DFT results

Pd4Ni (R-3m), neutral Ni vacancy, 35-atom cell, Pd-rich by PET-OMat-S (machine-learned potential) => formation enthalpy 1.1 eV
GaAlBAs3 (Imm2), neutral arsenic vacancy defect (Vac_{As}) (next to 2 Al and 2 Ga), 54-atom cell, from the pure elements by HSE06 (remark: doubtful: it includes the strain energy of another functional's geometry) => formation enthalpy 2.7 eV
WMo3S2Te6 (Pm), neutral Mo vacancy (site 1 of 3), 24-atom cell, from the pure elements by SevenNet-0 (machine-learned potential) (remark: doubtful: it includes the strain energy of another functional's geometry) => formation enthalpy 1.6 eV
tantalum tungsten nitride Ta2WN3 (P-6m2), neutral tungsten vacancy defect (Vac_{W}), 24-atom cell, from the pure elements by HSE06 (remark: doubtful: it includes the strain energy of another functional's geometry) => formation enthalpy -0.4 eV
Sc6Sb3AsSe2 (C2/m), neutral antimony on the selenium site (Sb_{Se}), 36-atom cell, from the pure elements by LDA (remark: doubtful: it includes the strain energy of another functional's geometry) => formation enthalpy 1.2 eV
Ga2Al4As3Sb3 (Pm), neutral aluminum on the arsenic site (Al_{As}) (site 1 of 3), 24-atom cell, from the pure elements by PET-OMat-S (machine-learned potential) => formation enthalpy 2.1 eV
Hf3Zr3NiBi2 (P31m), neutral Hf vacancy, 27-atom cell, from the pure elements by SCAN (remark: doubtful: it includes the strain energy of another functional's geometry) => formation enthalpy 2.9 eV
ordered Sn0.375Ge0.25Si0.375 (P3m1), neutral germanium vacancy defect (Vac_{Ge}) (next to 4 Si), 32-atom cell, from the pure elements by HSE06 (remark: doubtful: it includes the strain energy of another functional's geometry) => formation enthalpy 1.9 eV